Simulation summary

Q: What does DFT-r2SCAN give for CsKBrI (space group R3m) (uniaxial strain ∥ [0001]: -1%)?
A: The lattice parameter a is 5.075 Å, the c is 24.99 Å, the density ρ is 3.385 g cm⁻³, the average distance from each atom to its closest neighbor is 3.496 Å, the shortest bond length from Br to its first coordination sphere is 3.403 Å and the longest Br–neighbour distance in the first coordination sphere is 3.636 Å.

Q: What does DFT-r2SCAN give for ZnHgO2 (space group C2/c)?
A: The lattice parameter a is 12.57 Å, the lattice constant b is 3.143 Å, the c is 5.746 Å, the density ρ is 9.370 g cm⁻³, the average distance from each atom to its closest neighbor is 2.024 Å and the β angle of the conventional unit cell is 111.5 °.